WHfSe4 in P3m1 | rev-vdW-DF2 | density of states within about 0.2 eV of the Fermi level 0.303 states/eV per atom
tetragonal Cd2Au in I4/mcm, tetragonal | r²SCAN | density of states within about 0.2 eV of the Fermi level 0.348 states/eV per atom
tetragonal Zr2Ni2In in P4/mbm, tetragonal | GGA-PBEsol | density of states within about 0.2 eV of the Fermi level 0.622 states/eV per atom
hexagonal TaNbN2 in P-6m2, hexagonal, biaxial ε∥ = +3%, (0001) plane | r²SCAN | density of states within about 0.2 eV of the Fermi level 0.195 states/eV per atom | mean Fermi velocity 5.008 10⁵ m/s
hexagonal Ti2NBr in P-6m2, hexagonal, biaxial ε∥ = -1%, (0001) plane | r²SCAN | density of states within about 0.2 eV of the Fermi level 0.452 states/eV per atom | mean Fermi velocity 3.054 10⁵ m/s
SnReS2Se2 in P3m1 | PBE+D3(BJ) | density of states within about 0.2 eV of the Fermi level 0.464 states/eV per atom
rhombohedral MnCo3Ni in R3m, rhombohedral | GGA-PBEsol | density of states within about 0.2 eV of the Fermi level 1.327 states/eV per atom | spin polarisation near the Fermi level -24.20 % | largest spin moment on one atom 1.561 μB
AlB2-type ScB2 | r²SCAN | density of states within about 0.2 eV of the Fermi level 0.274 states/eV per atom | mean Fermi velocity 6.368 10⁵ m/s
orthorhombic TiZrSi2 in Pmc2_1, orthorhombic | GGA-PBE | density of states within about 0.2 eV of the Fermi level 0.312 states/eV per atom
B20 AlPt in P213 | r²SCAN (remark: doubtful) | density of states within about 0.2 eV of the Fermi level 0.157 states/eV per atom
rhombohedral HfNbCN in R3m, rhombohedral, -1.5% strain along [0001], no Poisson relaxation | GGA-PBE | density of states within about 0.2 eV of the Fermi level 0.334 states/eV per atom | mean Fermi velocity 6.649 10⁵ m/s | energy relative to the unstrained cell 3.995 meV/atom | uniaxial stress, positive in tension -7.082 GPa
Li2NbOsS6 in R-3, at 6 GPa | GGA-PBE | density of states within about 0.2 eV of the Fermi level 0.661 states/eV per atom
orthorhombic Mo3Ru5 in Pmm2, orthorhombic | r²SCAN | density of states within about 0.2 eV of the Fermi level 0.993 states/eV per atom
monoclinic Co2Ag2Al3 in Cm, monoclinic | BLYP | density of states within about 0.2 eV of the Fermi level 0.482 states/eV per atom
TiSeS in P-3m1, +0.8% uniaxial strain along [11-20] | GFN1-xTB (tight binding) (remark: doubtful: it relaxed to a cell whose proportions differ from the given one's by over 8%) | density of states within about 0.2 eV of the Fermi level 0.622 states/eV per atom | energy relative to the unstrained cell 0.480 meV/atom | uniaxial stress, positive in tension 0.681 GPa
ZrSnTe4, free-standing 2D crystal, in-plane εxx = εyy = +2% | revPBE (remark: doubtful) | density of states within about 0.2 eV of the Fermi level 0.364 states/eV per atom
ReSSe, free-standing 2D crystal | WC | density of states within about 0.2 eV of the Fermi level 0.761 states/eV per atom
monoclinic Hf2ZrTiSi4 in Pm, monoclinic | revPBE | density of states within about 0.2 eV of the Fermi level 0.261 states/eV per atom
RuFe2Ni in P4/mmm | GGA-PBEsol | density of states within about 0.2 eV of the Fermi level 1.215 states/eV per atom | mean Fermi velocity 2.288 10⁵ m/s | spin polarisation near the Fermi level -11.79 % | largest spin moment on one atom 2.241 μB
hexagonal WHfS2Te2 in P-6m2, hexagonal, biaxial ε∥ = -1%, (0001) plane | vdW-DF-C09 | density of states within about 0.2 eV of the Fermi level 0.485 states/eV per atom
hexagonal Au2AgSn in P-6m2, hexagonal | BLYP | density of states within about 0.2 eV of the Fermi level 0.472 states/eV per atom | mean Fermi velocity 7.782 10⁵ m/s
rhombohedral BaHfP2 in R-3m, rhombohedral, under 1.5 GPa | r²SCAN | density of states within about 0.2 eV of the Fermi level 0.140 states/eV per atom
trigonal PbAl2TiO6 in P-3m1, trigonal | LAK | density of states within about 0.2 eV of the Fermi level 0.371 states/eV per atom | spin polarisation near the Fermi level 53.08 % | largest spin moment on one atom 0.245 μB
TiNb in Cmmm | LDA | density of states within about 0.2 eV of the Fermi level 1.732 states/eV per atom | mean Fermi velocity 3.594 10⁵ m/s
cubic AgCuPdSn in F-43m, cubic, keeping the AgCuNiSn lattice | GGA-PBE | density of states within about 0.2 eV of the Fermi level 0.311 states/eV per atom | mean Fermi velocity 10.67 10⁵ m/s
hexagonal close-packed Ru, biaxial ε∥ = +0.75%, (0001) plane | r²SCAN | density of states within about 0.2 eV of the Fermi level 0.764 states/eV per atom | mean Fermi velocity 7.043 10⁵ m/s | energy relative to the unstrained cell 2.780 meV/atom | mean in-plane stress, positive in tension 4.759 GPa
PdPtSbP in P3m1 | LDA | density of states within about 0.2 eV of the Fermi level 0.474 states/eV per atom | mean Fermi velocity 6.032 10⁵ m/s
tetragonal LaNiBN in P4/nmm, tetragonal | GGA-PBE | density of states within about 0.2 eV of the Fermi level 0.428 states/eV per atom
VMn2Si in Fm-3m | GGA-PBEsol | density of states within about 0.2 eV of the Fermi level 0.719 states/eV per atom | mean Fermi velocity 2.451 10⁵ m/s | spin polarisation near the Fermi level -31.36 % | shear modulus (Hill average) 141.2 GPa | Young's modulus (Hill average) 356.9 GPa | elastic constant C11 407.6 GPa
hexagonal InPbSi in P6_3/mmc, hexagonal, keeping the LiPbSi lattice | LAK | density of states within about 0.2 eV of the Fermi level 0.395 states/eV per atom
orthorhombic AuCuSn2 in Pmma, orthorhombic | GGA-PBEsol | density of states within about 0.2 eV of the Fermi level 0.348 states/eV per atom
orthorhombic TaWRu2 in Pmmm, orthorhombic | PW91 | density of states within about 0.2 eV of the Fermi level 1.050 states/eV per atom | mean Fermi velocity 4.258 10⁵ m/s